We ran HSE06 on r²SCAN+rVV10 geometries on non-polar orthorhombic HfO2 (space group Pbcn) doped with 6.25 cat.% La and charge-balanced by oxygen vacancies on 1.56% of oxygen sites (epitaxially strained to the (001) plane of the polar phase at -3% biaxial strain, in its own lowest-energy orientation, single Hf30La2O63 SQS) (remark: not checked against measurements) and found that its highest occupied energy level vs. that of the ferroelectric Pca2_1 film, aligned on the anions is -0.25 eV and its CBM relative to the polar Pca21 film's CBM, anion-aligned is -0.69 eV.